First-principles data

Crystal	Space group	Case	Functional	Result
delafossite InAgO2	R-3m	-3% uniaxial strain along [11-20], other dimensions held	DFT-PBEsol	energy relative to the unstrained cell 7.432 meV/atom; uniaxial stress, positive in tension -5.570 GPa
wurtzite CdSe	-	+0.5% biaxial strain in the (10-10) plane	DFT-r2SCAN	energy relative to the unstrained cell 0.313 meV/atom; mean in-plane stress, positive in tension 0.345 GPa
Sn7C	Pmm2	-0.75% uniaxial strain along [001]	SevenNet-l3i5 (machine-learned potential)	energy relative to the unstrained cell 0.137 meV/atom; uniaxial stress, positive in tension -0.187 GPa
rock-salt SrO	Fm-3m	+2.4% biaxial strain in the (110) plane, other dimensions held	rigid-ion Morse (force field)	energy relative to the unstrained cell 10.14 meV/atom; mean in-plane stress, positive in tension 3.746 GPa
tetragonal GeO2	-	+3% shear strain between [001] and [100]	DFT-PBEsol	energy relative to the unstrained cell 3.740 meV/atom; shear stress 4.216 GPa
PbBaF6	R-3	+4.5% shear strain between [1-100] and [0001]	DFT-PBEsol	energy relative to the unstrained cell 1.396 meV/atom; shear stress 0.667 GPa
Cd3MgS2Se2	R3m	+2% biaxial strain in the (0001) plane	r2SCAN+SOC	energy relative to the unstrained cell 6.829 meV/atom; mean in-plane stress, positive in tension 2.543 GPa
La4SnSe3	I4/mmm	-0.8% uniaxial strain along [100]	MACE-MPA-0 (machine-learned potential)	energy relative to the unstrained cell 0.857 meV/atom; uniaxial stress, positive in tension -1.148 GPa
cubic perovskite CsCaBr3	Pm-3m	+0.5% uniaxial strain along [001]	DFT-PBEsol	energy relative to the unstrained cell 0.100 meV/atom; uniaxial stress, positive in tension 0.232 GPa
GaBP2	P3m1	-1.5% biaxial strain in the (0001) plane	PET-OMAD-S+D3(BJ) (machine-learned potential)	energy relative to the unstrained cell 5.238 meV/atom; mean in-plane stress, positive in tension -3.784 GPa
InAl3Sb4	Pmm2	+1.6% uniaxial strain along [100], other dimensions held	vdW-DF2	energy relative to the unstrained cell 1.749 meV/atom; uniaxial stress, positive in tension 0.995 GPa
CaF2	Fm-3m	+1.12% shear strain between [110] and [001]	DFT (LDA)	energy relative to the unstrained cell 0.267 meV/atom; shear stress 0.432 GPa
cubic BaZrO3	Pm-3m	+2% uniaxial strain along [001]	DFT-r2SCAN	energy relative to the unstrained cell 4.889 meV/atom; uniaxial stress, positive in tension 5.119 GPa
stannite ZnCu2GeSe4	I-42m	+1% biaxial strain in the (001) plane	DFT-PBEsol	energy relative to the unstrained cell 1.020 meV/atom; mean in-plane stress, positive in tension 0.757 GPa
Ga2InP3	I-4m2	+3% biaxial strain in the (001) plane, other dimensions held	DFT-r2SCAN	energy relative to the unstrained cell 20.55 meV/atom; mean in-plane stress, positive in tension 4.779 GPa
InS	R-3m	+4.5% shear strain between [11-20] and [0001]	rVV10	energy relative to the unstrained cell 1.648 meV/atom; shear stress 0.419 GPa